{"formula": "Hf on Si's site near the interface of orthorhombic Hf0.5Zr0.5O2(100) on amorphous SiO2", "case": "2.1 Å into the amorphous SiO2 from interface 2, at a site bonded to 4 O", "xc": "TASK", "remark": "one site in one model; a metastable level in HSE06; includes a wider rearrangement of the stack; involves a charge at which the stack's own anions bond to each other; not converged with the cell's size; its depth differs with its charge; the same calculation in HSE06 missed its lab check", "ε(+4/+3) above the valence band of orthorhombic-phase Hf0.5Zr0.5O2 [eV]": 1.31, "ε(+3/+2) above the valence band of orthorhombic-phase Hf0.5Zr0.5O2 [eV]": 0.74, "ε(+2/+1) above the valence band of orthorhombic-phase Hf0.5Zr0.5O2 [eV]": 1.43}